| Compound | Symmetry | System | Method | Result |
|---|---|---|---|---|
| Cd2SnSiAs4 | I-4 | temperature: 300 | DFT-HSE06 | κL,c (300 K, BTE, HSE06) 6.56 W m⁻¹ K⁻¹ |
| SnVO4 | Cmmm | - | DFT-r2SCAN | net spin moment 0.17 μB/atom |
| ilmenite-type LiAsO3 | R-3 | element: Li | r2SCAN+rVV10, harmonic | square root of the one-axis MSD of lithium atoms at 298 K calculated with the r²SCAN functional 0.112 angstrom |
| Li2B3O4F3 | P212121 | - | r2SCAN+rVV10 | mean atomic volume 10.5 Å^3/atom |